DFT results

## polar orthorhombic (Pca21) HfO2 with Tm on 6.25% of the cation sites and compensating vacancies on 1.56% of the O sites, stress-free, one quasi-random Hf30Tm2O63 cell
r²SCAN+rVV10 results
average AIM (Bader) charge of Tm: 2.20 e
average AIM (Bader) charge of Hf: 2.73 e
average AIM (Bader) charge of O: -1.37 e